Formula  Space group  Method  Calculated band gap [eV]  measured
tetragonal copper aluminium disulphide (CuAlS2)  P-42m  DFT-HSE06  3.02  CuAlS2 (chalcopyrite): band gap = 3.5 eV (approximate)